Within ωB97X-D3(BJ), gaseous ZnCl2(py)⁺ (doublet, cation of: dichloro(pyridine)zinc) is found to have a Hirshfeld partial charge on zinc of 0.59 e, a Hirshfeld atomic charge of each Cl of -0.04 e, a Hirshfeld charge on the pyridine ligand of 0.48 e, a Hirshfeld atomic spin population of zinc of 0.01, a Hirshfeld spin density on each chlorine atom of 0.50 and a Hirshfeld spin population on the pyridine ligand of 0.00.

gaseous ZnEt2(NH3)⁻ (doublet, in loosely held pieces, anion of: amminediethylzinc) was studied in ωB97X-D3(BJ) (remark: more diffuse functions might bind the anion more; the ion is at best metastable), where its Hirshfeld partial charge on zinc equals -0.01 e and its Hirshfeld atomic spin population of zinc equals 0.63.

gaseous Zn(NHtBu)2⁺ (doublet, cation of: bis(tert-butylamido)zinc) was studied in ωB97X-D3(BJ), where its Hirshfeld partial charge on zinc equals 0.62 e, its least positive Hirshfeld charge on one tert-butylamido ligand equals -0.04 e, its most positive Hirshfeld charge on one tert-butylamido ligand equals 0.42 e, its Hirshfeld atomic spin population of zinc equals 0.01, its lowest Hirshfeld spin population on one tert-butylamido ligand equals 0.11 and its highest Hirshfeld spin population on one tert-butylamido ligand equals 0.88.

Within ωB97X-D3(BJ), gaseous ZnH(NiPr2)⁻ (doublet, anion of: (diisopropylamido)hydridozinc) (remark: the ion is at best metastable) is found to have a Hirshfeld partial charge on zinc of -0.07 e, a Hirshfeld charge of the lone H atom attached to the central Zn atom of -0.25 e, a Hirshfeld charge on the diisopropylamido ligand of -0.68 e, a Hirshfeld atomic spin population of zinc of 0.71, a Hirshfeld spin population on the terminal H atom bonded to the central Zn of 0.08 and a Hirshfeld spin population on the diisopropylamido ligand of 0.20.

Within ωB97X-D3(BJ), gaseous ZnCl (name: zinc monochloride) is found to have a Hirshfeld partial charge on zinc of 0.33 e, a Hirshfeld partial charge on chlorine of -0.33 e, a Hirshfeld atomic spin population of zinc of 0.86 and a Hirshfeld atomic spin population of chlorine of 0.14.

gaseous Zn(NHMe)2⁺ (doublet, cation of: bis(methylamido)zinc) was studied in ωB97X-D3(BJ), where its Hirshfeld partial charge on zinc equals 0.68 e, its least positive Hirshfeld charge on one methylamido ligand equals -0.04 e, its most positive Hirshfeld charge on one methylamido ligand equals 0.36 e, its Hirshfeld atomic spin population of zinc equals 0.00, its lowest Hirshfeld spin population on one methylamido ligand equals 0.17 and its highest Hirshfeld spin population on one methylamido ligand equals 0.83.

gaseous Zn(O2CH)⁺ (singlet, cation of: (formato)zinc) was studied in ωB97X-D3(BJ), where its Hirshfeld partial charge on zinc equals 1.08 e and its Hirshfeld charge on the formato ligand equals -0.08 e.

gaseous ZnCl(OCH2CF3)⁻ (doublet, anion of: chloro(2,2,2-trifluoroethoxo)zinc) was studied in ωB97X-D3(BJ), where its Hirshfeld partial charge on zinc equals 0.09 e, its Hirshfeld partial charge on chlorine equals -0.49 e, its Hirshfeld charge on the 2,2,2-trifluoroethoxo ligand equals -0.60 e, its Hirshfeld atomic spin population of zinc equals 0.84, its Hirshfeld atomic spin population of chlorine equals 0.09 and its Hirshfeld spin population on the 2,2,2-trifluoroethoxo ligand equals 0.07.

gaseous ZnHEt (name: ethylhydridozinc) was studied in ωB97X-D3(BJ), where its Hirshfeld partial charge on zinc equals 0.42 e, its Hirshfeld charge of the lone H atom attached to the central Zn atom equals -0.18 e and its net Hirshfeld charge on the Et ligand equals -0.24 e.

Within ωB97X-D3(BJ), gaseous ZnEt(CF3)⁺ (doublet, cation of: ethyl(trifluoromethyl)zinc) is found to have a Hirshfeld partial charge on zinc of 0.67 e, a net Hirshfeld charge on the Et ligand of 0.35 e, a CF3 Hirshfeld charge of -0.02 e, a Hirshfeld atomic spin population of zinc of 0.08, a Hirshfeld spin density on the ethyl group of 0.66 and a Hirshfeld spin population on the CF3 ligand of 0.25.

Within ωB97X-D3(BJ), gaseous Zn(iPr) (name: isopropylzinc) is found to have a Hirshfeld partial charge on zinc of 0.18 e, a Hirshfeld charge on the isopropyl group of -0.18 e, a Hirshfeld atomic spin population of zinc of 0.67 and a Hirshfeld spin population on the isopropyl ligand of 0.34.

Within ωB97X-D3(BJ), gaseous ZnCl2(PH3) (name: dichloro(phosphine)zinc) is found to have a Hirshfeld partial charge on zinc of 0.43 e, a Hirshfeld atomic charge of each Cl of -0.35 e and a net charge on coordinated phosphine from Hirshfeld population analysis of 0.27 e.

Within ωB97X-D3(BJ), gaseous ZnMe(CF3)⁻ (doublet, anion of: methyl(trifluoromethyl)zinc) is found to have a Hirshfeld partial charge on zinc of -0.03 e, a Hirshfeld fragment charge of the CH3 ligand of -0.41 e, a CF3 Hirshfeld charge of -0.56 e, a Hirshfeld atomic spin population of zinc of 0.75, an integrated Hirshfeld spin density on the methyl group of 0.14 and a Hirshfeld spin population on the CF3 ligand of 0.11.

Within ωB97X-D3(BJ), gaseous Zn(OMe) (name: methoxozinc) is found to have a Hirshfeld partial charge on zinc of 0.35 e, a Hirshfeld fragment charge of CH3O of -0.35 e, a Hirshfeld atomic spin population of zinc of 0.86 and a Hirshfeld spin on the OMe ligand of 0.14.

gaseous Zn(dmae)⁺ (singlet, cation of: (2-dimethylaminoethoxo)zinc) was studied in ωB97X-D3(BJ) (remark: the ion is at best metastable), where its Hirshfeld partial charge on zinc equals 0.81 e and its Hirshfeld charge on the 2-dimethylaminoethoxo ligand equals 0.19 e.

Within ωB97X-D3(BJ), gaseous ZnEt(NCO)⁻ (doublet, anion of: ethyl(isocyanato)zinc) is found to have a Hirshfeld partial charge on zinc of 0.05 e, a net Hirshfeld charge on the Et ligand of -0.41 e, a Hirshfeld charge on the isocyanato ligand of -0.64 e, a Hirshfeld atomic spin population of zinc of 0.75, a Hirshfeld spin density on the ethyl group of 0.16 and a Hirshfeld spin population on the isocyanato ligand of 0.08.